When rhombohedral InSe<sub>2</sub>Y in R3m is calculated with PET-OMat-S (machine-learned potential), the Voigt–Reuss–Hill shear modulus is 18.12 GPa, the Young's modulus (Voigt–Reuss–Hill average) is 46.53 GPa, the second-order elastic constant C<sub>11</sub> is 61.21 GPa, the second-order elastic constant C<sub>12</sub> is 20.36 GPa, the second-order elastic constant C<sub>13</sub> is 22.64 GPa and the second-order elastic constant C<sub>33</sub> is 70.76 GPa.

When orthorhombic NiPdV<sub>8</sub> in Cmmm is calculated with PET-OMat-S (machine-learned potential), the Voigt–Reuss–Hill shear modulus is 42.30 GPa, the Young's modulus (Voigt–Reuss–Hill average) is 117.6 GPa, the highest zone-center phonon frequency of the computed cell is 292.4 1/cm, the Poisson's ratio ν<sub>H</sub> in the Hill approximation is 0.390, the speed of sound (longitudinal, polycrystalline) is 5.755 km/s and the isotropic aggregate V<sub>S</sub> is 2.445 km/s.

When tetragonal CdGeSe<sub>4</sub>Zn in I-4 is calculated with PET-MAD-S 1.6+D3(BJ) (machine-learned potential), the Voigt–Reuss–Hill shear modulus is 20.20 GPa, the Young's modulus (Voigt–Reuss–Hill average) is 52.13 GPa, the second-order elastic constant C<sub>11</sub> is 63.78 GPa, the second-order elastic constant C<sub>12</sub> is 44.71 GPa, the second-order elastic constant C<sub>13</sub> is 27.79 GPa and the second-order elastic constant C<sub>33</sub> is 52.56 GPa.

When NaSbS in P21/m is calculated with MACE-MPA-0 (machine-learned potential), the Voigt–Reuss–Hill shear modulus is 8.57 GPa, the Young's modulus (Voigt–Reuss–Hill average) is 22.30 GPa, the Poisson's ratio ν<sub>H</sub> in the Hill approximation is 0.301, the speed of sound (longitudinal, polycrystalline) is 3.019 km/s, the isotropic aggregate V<sub>S</sub> is 1.612 km/s and the elastic Debye temperature θ<sub>D</sub> is 173.2 K.

We ran PET-OMAD-S (machine-learned potential) on tetragonal Br<sub>4</sub>Cs<sub>2</sub>Mg in I4/mmm and found that its Voigt–Reuss–Hill shear modulus is 7.64 GPa, its Young's modulus (Voigt–Reuss–Hill average) is 19.95 GPa, its second-order elastic constant C<sub>11</sub> is 33.57 GPa, its second-order elastic constant C<sub>12</sub> is 8.41 GPa, its second-order elastic constant C<sub>13</sub> is 9.37 GPa and its second-order elastic constant C<sub>33</sub> is 32.75 GPa.

When MoNi in P4/mmm is calculated with PET-OMat-S (machine-learned potential), the Voigt–Reuss–Hill shear modulus is 89.38 GPa, the Young's modulus (Voigt–Reuss–Hill average) is 237.3 GPa, the second-order elastic constant C<sub>11</sub> is 403.1 GPa, the second-order elastic constant C<sub>12</sub> is 102.2 GPa, the second-order elastic constant C<sub>13</sub> is 194.8 GPa and the second-order elastic constant C<sub>33</sub> is 275.1 GPa.

We ran GGA-PBEsol on Li2Ca2BrCl5 in P1 and found that its Voigt–Reuss–Hill shear modulus is 12.30 GPa, its Young's modulus (Voigt–Reuss–Hill average) is 31.99 GPa, its highest zone-center phonon frequency of the computed cell is 290.4 1/cm, its formation energy referenced to the R3c phases of LiCaCl<sub>3</sub> and LiCaBr<sub>3</sub> is 3.158 meV atom⁻¹, its Poisson's ratio ν<sub>H</sub> in the Hill approximation is 0.300 and its speed of sound (longitudinal, polycrystalline) is 4.156 km/s.

When cubic AgPt<sub>7</sub> in Fm-3m is calculated with PET-OMat-S (machine-learned potential), the Voigt–Reuss–Hill shear modulus is 55.54 GPa, the Young's modulus (Voigt–Reuss–Hill average) is 153.9 GPa, the second-order elastic constant C<sub>11</sub> is 268.6 GPa, the second-order elastic constant C<sub>12</sub> is 201.5 GPa, the second-order elastic constant C<sub>44</sub> is 77.79 GPa and the Poisson's ratio ν<sub>H</sub> in the Hill approximation is 0.385.

When tetragonal CSi<sub>2</sub>W<sub>2</sub>Y in P4/mmm is calculated with SevenNet-l3i5 (machine-learned potential), the Voigt–Reuss–Hill shear modulus is 61.84 GPa, the Young's modulus (Voigt–Reuss–Hill average) is 165.7 GPa, the second-order elastic constant C<sub>11</sub> is 340.9 GPa, the second-order elastic constant C<sub>12</sub> is 113.8 GPa, the second-order elastic constant C<sub>13</sub> is 118.8 GPa and the second-order elastic constant C<sub>33</sub> is 206.9 GPa.

We ran PET-OMat-S (machine-learned potential) on cubic NiRhScZn in F-43m and found that its Voigt–Reuss–Hill shear modulus is 49.49 GPa, its Young's modulus (Voigt–Reuss–Hill average) is 132.5 GPa, its second-order elastic constant C<sub>11</sub> is 173.6 GPa, its second-order elastic constant C<sub>12</sub> is 118.7 GPa, its second-order elastic constant C<sub>44</sub> is 73.44 GPa and its Poisson's ratio ν<sub>H</sub> in the Hill approximation is 0.339.

When hexagonal C<sub>3</sub>Ge<sub>2</sub>Ti in P6<sub>3</sub>mc is calculated with PET-MAD-S 1.6+D3(BJ) (machine-learned potential), the Voigt–Reuss–Hill shear modulus is 99.11 GPa, the Young's modulus (Voigt–Reuss–Hill average) is 246.4 GPa, the second-order elastic constant C<sub>11</sub> is 332.5 GPa, the second-order elastic constant C<sub>12</sub> is 87.36 GPa, the second-order elastic constant C<sub>13</sub> is 61.65 GPa and the second-order elastic constant C<sub>33</sub> is 352.9 GPa.

We ran PET-OMAD-S (machine-learned potential) on cubic MoTa in Fd-3m and found that its Voigt–Reuss–Hill shear modulus is 64.32 GPa, its Young's modulus (Voigt–Reuss–Hill average) is 175.9 GPa, its second-order elastic constant C<sub>11</sub> is 330.9 GPa, its second-order elastic constant C<sub>12</sub> is 166.9 GPa, its second-order elastic constant C<sub>44</sub> is 54.64 GPa and its Poisson's ratio ν<sub>H</sub> in the Hill approximation is 0.368.

When rhombohedral In<sub>2</sub>NZr<sub>2</sub> in R-3m is calculated with MACE-MPA-0 (machine-learned potential), the Voigt–Reuss–Hill shear modulus is 45.22 GPa, the Young's modulus (Voigt–Reuss–Hill average) is 119.1 GPa, the second-order elastic constant C<sub>11</sub> is 180.5 GPa, the second-order elastic constant C<sub>12</sub> is 63.76 GPa, the second-order elastic constant C<sub>13</sub> is 69.79 GPa and the second-order elastic constant C<sub>33</sub> is 214.4 GPa.

We ran PET-MAD-S 1.6 (machine-learned potential) on tetragonal Cs<sub>3</sub>RbSe<sub>2</sub> in P-4m2 and found that its Voigt–Reuss–Hill shear modulus is 5.25 GPa, its Young's modulus (Voigt–Reuss–Hill average) is 13.89 GPa, its second-order elastic constant C<sub>11</sub> is 20.26 GPa, its second-order elastic constant C<sub>12</sub> is 11.31 GPa, its second-order elastic constant C<sub>13</sub> is 7.88 GPa and its second-order elastic constant C<sub>33</sub> is 23.31 GPa.

When monoclinic N<sub>2</sub>ScY in P2/m is calculated with PET-OMAD-S (machine-learned potential), the Voigt–Reuss–Hill shear modulus is 132.5 GPa, the Young's modulus (Voigt–Reuss–Hill average) is 316.1 GPa, the Poisson's ratio ν<sub>H</sub> in the Hill approximation is 0.193, the speed of sound (longitudinal, polycrystalline) is 8.124 km/s, the isotropic aggregate V<sub>S</sub> is 5.013 km/s and the elastic Debye temperature θ<sub>D</sub> is 704.8 K.

We ran SevenNet-0 (machine-learned potential) on orthorhombic La<sub>4</sub>O<sub>4</sub>STe in Cmmm and found that its Voigt–Reuss–Hill shear modulus is 19.44 GPa, its Young's modulus (Voigt–Reuss–Hill average) is 53.35 GPa, its Poisson's ratio ν<sub>H</sub> in the Hill approximation is 0.372, its speed of sound (longitudinal, polycrystalline) is 3.967 km/s, its isotropic aggregate V<sub>S</sub> is 1.790 km/s and its elastic Debye temperature θ<sub>D</sub> is 216.7 K.

When AuAsSe4 in P-1 is calculated with HSE06+D3(BJ), the Voigt–Reuss–Hill shear modulus is 10.42 GPa, the Young's modulus (Voigt–Reuss–Hill average) is 26.68 GPa, the highest zone-center phonon frequency of the computed cell is 333.1 1/cm and the Poisson's ratio ν<sub>H</sub> in the Hill approximation is 0.280.

When tetragonal Hf<sub>2</sub>O<sub>8</sub>PbZr in I-4 is calculated with GGA-PBEsol, the Voigt–Reuss–Hill shear modulus is 50.83 GPa, the Young's modulus (Voigt–Reuss–Hill average) is 139.8 GPa, the highest zone-center phonon frequency of the computed cell is 673.6 1/cm, the Poisson's ratio ν<sub>H</sub> in the Hill approximation is 0.375, the speed of sound (longitudinal, polycrystalline) is 5.191 km/s and the isotropic aggregate V<sub>S</sub> is 2.321 km/s.

We ran SevenNet-0 (machine-learned potential) on orthorhombic PbZr<sub>3</sub> in Cmcm (remark: doubtful) and found that its Voigt–Reuss–Hill shear modulus is 20.35 GPa, its Young's modulus (Voigt–Reuss–Hill average) is 57.23 GPa, its Poisson's ratio ν<sub>H</sub> in the Hill approximation is 0.406, its speed of sound (longitudinal, polycrystalline) is 3.861 km/s, its isotropic aggregate V<sub>S</sub> is 1.536 km/s and its elastic Debye temperature θ<sub>D</sub> is 181.8 K.

When tetragonal AuCu<sub>2</sub>Sn in I-4m2 is calculated with PET-OMat-S (machine-learned potential), the Voigt–Reuss–Hill shear modulus is 10.29 GPa, the Young's modulus (Voigt–Reuss–Hill average) is 29.89 GPa, the second-order elastic constant C<sub>11</sub> is 112.5 GPa, the second-order elastic constant C<sub>12</sub> is 110.6 GPa, the second-order elastic constant C<sub>13</sub> is 85.77 GPa and the second-order elastic constant C<sub>33</sub> is 140.5 GPa.

We ran PET-OMAD-S+D3(BJ) (machine-learned potential) on monoclinic HgNa<sub>2</sub>S<sub>2</sub>Se<sub>2</sub>Si in C2 and found that its Voigt–Reuss–Hill shear modulus is 13.55 GPa, its Young's modulus (Voigt–Reuss–Hill average) is 36.41 GPa, its Poisson's ratio ν<sub>H</sub> in the Hill approximation is 0.344, its speed of sound (longitudinal, polycrystalline) is 3.474 km/s, its isotropic aggregate V<sub>S</sub> is 1.696 km/s and its elastic Debye temperature θ<sub>D</sub> is 202.8 K.

When rhombohedral BiMg<sub>2</sub>O<sub>6</sub>Y in R3 is calculated with GGA-PBEsol, the Voigt–Reuss–Hill shear modulus is 69.03 GPa, the Young's modulus (Voigt–Reuss–Hill average) is 175.2 GPa, the second-order elastic constant C<sub>11</sub> is 236.7 GPa, the second-order elastic constant C<sub>12</sub> is 103.5 GPa and the second-order elastic constant C<sub>13</sub> is 73.24 GPa.

We ran SevenNet-0 (machine-learned potential) on hexagonal N<sub>2</sub>TeZr<sub>2</sub> in P6<sub>3</sub>/mmc and found that its Voigt–Reuss–Hill shear modulus is 37.58 GPa, its Young's modulus (Voigt–Reuss–Hill average) is 102.5 GPa, its second-order elastic constant C<sub>11</sub> is 175.3 GPa, its second-order elastic constant C<sub>12</sub> is 121.3 GPa, its second-order elastic constant C<sub>13</sub> is 88.85 GPa and its second-order elastic constant C<sub>33</sub> is 183.6 GPa.

When tetragonal AuNiTe in P4/nmm is calculated with MACE-MPA-0 (machine-learned potential), the Voigt–Reuss–Hill shear modulus is 12.56 GPa, the Young's modulus (Voigt–Reuss–Hill average) is 35.64 GPa, the second-order elastic constant C<sub>11</sub> is 95.96 GPa, the second-order elastic constant C<sub>12</sub> is 57.52 GPa, the second-order elastic constant C<sub>13</sub> is 59.95 GPa and the second-order elastic constant C<sub>33</sub> is 117.2 GPa.

We ran SevenNet-0 (machine-learned potential) on cubic RhSn<sub>2</sub> in Fm-3m and found that its Voigt–Reuss–Hill shear modulus is 15.14 GPa, its Young's modulus (Voigt–Reuss–Hill average) is 42.89 GPa, its second-order elastic constant C<sub>11</sub> is 105.0 GPa, its second-order elastic constant C<sub>12</sub> is 75.33 GPa, its second-order elastic constant C<sub>44</sub> is 15.36 GPa and its Poisson's ratio ν<sub>H</sub> in the Hill approximation is 0.416.

When In3Ga2AlSb6 in Pmm2 is calculated with PET-OMat-S (machine-learned potential), the Voigt–Reuss–Hill shear modulus is 21.81 GPa, the Young's modulus (Voigt–Reuss–Hill average) is 55.47 GPa, the Poisson's ratio ν<sub>H</sub> in the Hill approximation is 0.271, the theoretical Vickers hardness (H<sub>v</sub>, empirical model) is 3.294 GPa, the speed of sound (longitudinal, polycrystalline) is 3.666 km/s and the isotropic aggregate V<sub>S</sub> is 2.054 km/s.

We ran rVV10 on SnAs4Se7 in P-3m1 and found that its Voigt–Reuss–Hill shear modulus is 26.75 GPa, its Young's modulus (Voigt–Reuss–Hill average) is 66.70 GPa, its second-order elastic constant C<sub>11</sub> is 98.53 GPa, its second-order elastic constant C<sub>12</sub> is 27.30 GPa, its second-order elastic constant C<sub>13</sub> is 27.90 GPa and its second-order elastic constant C<sub>33</sub> is 51.06 GPa.

When cubic InLiNbRh in F-43m is calculated with PET-OMat-S (machine-learned potential), the Voigt–Reuss–Hill shear modulus is 62.38 GPa, the Young's modulus (Voigt–Reuss–Hill average) is 161.8 GPa, the second-order elastic constant C<sub>11</sub> is 188.7 GPa, the second-order elastic constant C<sub>12</sub> is 105.1 GPa, the second-order elastic constant C<sub>44</sub> is 81.57 GPa and the Poisson's ratio ν<sub>H</sub> in the Hill approximation is 0.297.

When tetragonal AgScSe<sub>4</sub>Si in I-4 is calculated with PET-MAD-S 1.6 (machine-learned potential), the Voigt–Reuss–Hill shear modulus is 11.70 GPa, the Young's modulus (Voigt–Reuss–Hill average) is 31.14 GPa, the second-order elastic constant C<sub>11</sub> is 42.07 GPa, the second-order elastic constant C<sub>12</sub> is 30.18 GPa, the second-order elastic constant C<sub>13</sub> is 24.02 GPa and the second-order elastic constant C<sub>33</sub> is 38.06 GPa.

We ran PET-OMat-S (machine-learned potential) on trigonal AlCo<sub>2</sub>Ga<sub>2</sub> in P-3m1 and found that its Voigt–Reuss–Hill shear modulus is 66.74 GPa, its Young's modulus (Voigt–Reuss–Hill average) is 171.4 GPa, its second-order elastic constant C<sub>11</sub> is 220.9 GPa, its second-order elastic constant C<sub>12</sub> is 91.05 GPa, its second-order elastic constant C<sub>13</sub> is 72.33 GPa and its second-order elastic constant C<sub>33</sub> is 281.4 GPa.

When Cd2HgZn3S6 in P3m1 is calculated with Stillinger-Weber (force field), the Voigt–Reuss–Hill shear modulus is 34.28 GPa, the Young's modulus (Voigt–Reuss–Hill average) is 90.23 GPa, the second-order elastic constant C<sub>11</sub> is 135.5 GPa, the second-order elastic constant C<sub>12</sub> is 57.34 GPa, the second-order elastic constant C<sub>13</sub> is 54.24 GPa and the second-order elastic constant C<sub>33</sub> is 132.4 GPa.

When hexagonal C<sub>2</sub>N<sub>3</sub>V<sub>2</sub>W<sub>3</sub> in P-6m2 is calculated with MACE-MPA-0 (machine-learned potential), the Voigt–Reuss–Hill shear modulus is 140.5 GPa, the Young's modulus (Voigt–Reuss–Hill average) is 376.6 GPa, the second-order elastic constant C<sub>11</sub> is 593.3 GPa, the second-order elastic constant C<sub>12</sub> is 291.6 GPa, the second-order elastic constant C<sub>13</sub> is 260.9 GPa and the second-order elastic constant C<sub>33</sub> is 735.7 GPa.